DFT results

formula  system  method  remark  initial-state ΔBE(O 1s) vs. the O mean in the defect-free film [eV]  O 1s binding energy shift in the initial-state approximation, relative to the same atom without the defect [eV]
amorphous InGaZnO4 cooled from the melt at 270 K/ps  O atom (bonded to 1 In and 2 Ga; 3.43 Å from the defect) at an O vacancy (charge 0; the missing O was bonded to 1 In and 2 Ga; nearest metals Ga at 1.7 Å, In at 2.0 Å, Ga at 2.1 Å, Ga at 3.0 Å and Zn at 3.3 Å)  DFT (r2SCAN)  not checked against measurements; a learned potential made the glass; with the core hole its sign may differ  0.21  -0.14